Rb$_3$PrTb$_2$Se$_6$ (space group C2/m, no. 12); r2SCAN+rVV10 shifted to the HSE06 gap; n$_∞$ 2.27; high-frequency relative permittivity 5.16; index of refraction n for 589 nm light 2.42; long-wavelength birefringence 0.117; birefringence at a wavelength of 589 nm 0.163; Abbe number 10
Sc2Zn2Al (space group P4/mbm); DFT-r2SCAN; free-carrier plasma energy without interband screening 4.23 eV; smallest eigenvalue of the unscreened plasma frequency tensor 3.75 eV; lowest plasmon excitation energy 13.99 eV; −ε′/ε″ (633 nm) 0.26; solar absorptance α$_s$ (opaque) 38 %; light transmittance τ$_v$ of a 10 nm layer 28 %